{"compound": "underdense amorphous InGaZnO4 of density 4.75 g/cm³", "system": "H atom (neighbours Ga at 1.63 Å (which has 3 O), In at 2.25 Å (5 O); nearest O at 2.64 and 2.67 Å) at an O vacancy holding one H (charge +1; as H on metal; the missing O was bonded to 2 Ga and 1 Zn; nearest metals Zn at 2.0 Å, Ga at 2.5 Å, Ga at 3.3 Å, In at 3.6 Å and In at 3.7 Å)", "method": "HSE06 on r2SCAN geometries", "remark": "such values missed their lab check, which had only other elements; a learned potential made the glass; includes a lasting rearrangement of the glass", "C_Q (e²qQ/h) of ²H [MHz]": 0.054, "asymmetry ηQ of the quadrupole coupling tensor": 0.36}